Simulation summary

Within r2SCAN+rVV10, the body-centered tetragonal indium(001)/hexagonal zirconium diboride (10-11) interface, fit 2 is found to have a work per unit area to separate the interface into two free surfaces of 1.85 J/m^2, a shortest distance across the interface of 2.31 Å and a ΔΦ (In relative to ZrB₂) of -0.0974 eV.
the trigonal Sb₂Te(0001)/hexagonal Sr₃GaN₃(0001) interface was studied in r2SCAN+rVV10 (remark: this method failed a lab check: work of separation), where its work per unit area to separate the interface into two free surfaces equals 0.610 J/m^2.